Compound, Symmetry, Case, Theory, Result
AlBN2, Cm, "neutral boron-on-aluminum antisite defect, 32-atom supercell", rev-vdW-DF2, mean outward shift of the defect site's first shell of neighbours -0.208 Å; largest shift of a host atom 0.230 Å
Hf3S2Se2Te2, -, "bismuth-on-tellurium substitution in a sheet, 1/6 substitution", MACE-MPA-0 (machine-learned potential), substitution energy 1.6 eV